[r²SCAN] rutile SnO2, substitutional Mo impurity at the Sn site, total magnetic moment 1 μB for q = +1 and 2 μB for q = 0 (remark: one charge would lose its carrier to a band; such energies were too low in their lab check): Franck-Condon photoionization energy for electron release from charge 0 = 0.51 eV, photon energy of vertical emission on hole capture at charge 0, if radiative = 1.27 eV